DFT results

| Compound | Space group | System | Method | Remark | N(E) within ~0.2 eV of EF [states/eV per atom] |
|---|---|---|---|---|---|
| Fe | Fm-3m | (110)-oriented surface, 10.8 Å thick | PW91 | doubtful | 1.920 |